DFT results

Calculations on an O vacancy with 2 N in place of 2 O beside it near the interface of orthorhombic Hf0.5Zr0.5O2(100) on amorphous SiO2 (0.3 Å into the orthorhombic Hf0.5Zr0.5O2 from interface 1) with DFT-r2SCAN (remark: one site in one model; one charge is only metastable; the defect moves or rebonds away from this site; includes a wider rearrangement of the stack; the same calculation in HSE06 missed its lab check) yield a (0/-1) charge transition level above the VBM of orthorhombic Hf0.5Zr0.5O2 of 5.97 eV.